Simulation summary

[DFT-r2SCAN] SbPSe3 [P3]: ρ = 4.59 g/cm3, decomposition energy (negative if stable) = 93 meV atom⁻¹, E_coh = 2.81 eV/atom
[DFT-r2SCAN] SrPtPb [Pnma]: ρ = 10.51 g/cm3, decomposition energy (negative if stable) = -28 meV atom⁻¹, total DOS at the Fermi energy = 0.42 per eV per atom